Calculations on melilite-type Be₂Er₂GeO₇ with r2SCAN meta-GGA yield a distance between the nearest beryllium and oxygen atoms of 1.56 Å, a distance between the nearest germanium and oxygen atoms of 1.74 Å and a distance between the nearest erbium and oxygen atoms of 2.22 Å.
Calculations on InSe₃Te (No. 11) with r2SCAN+rVV10 yield a distance between the nearest indium and selenium atoms of 2.66 Å and a distance between the nearest tellurium and selenium atoms of 2.66 Å.
Calculations on BaO₃Zn₂ (No. 71) with r2SCAN meta-GGA yield a distance between the nearest zinc and oxygen atoms of 1.98 Å and a distance between the nearest barium and oxygen atoms of 2.79 Å.
With r2SCAN+U, we obtain for F₆MoW (No. 148) a distance between the nearest molybdenum and fluorine atoms of 2.06 Å and a distance between the nearest tungsten and fluorine atoms of 2.07 Å.
Calculations on C₃Cu₂S₃ (No. 2) with r2SCAN meta-GGA yield a dNN(C–C) of 1.40 Å, a distance between the nearest carbon and sulfur atoms of 1.75 Å and a distance between the nearest copper and sulfur atoms of 2.24 Å.
With r2SCAN+rVV10, we obtain for C₆H₈N₂NiO₄S (No. 63) a distance between the nearest nitrogen and hydrogen atoms of 1.02 Å, a distance between the nearest hydrogen and carbon atoms of 1.08 Å, a dNN(C–C) of 1.39 Å, a distance between the nearest oxygen and sulfur atoms of 1.48 Å and a distance between the nearest nickel and oxygen atoms of 2.04 Å.
With r2SCAN meta-GGA, we obtain for ScIn2F5 (C2/c) a distance between the nearest scandium and fluorine atoms of 2.00 Å and a distance between the nearest indium and fluorine atoms of 2.31 Å.
Calculations on TaO(PO4) (Pnma) with r2SCAN meta-GGA yield a distance between the nearest phosphorus and oxygen atoms of 1.52 Å and a distance between the nearest tantalum and oxygen atoms of 1.89 Å.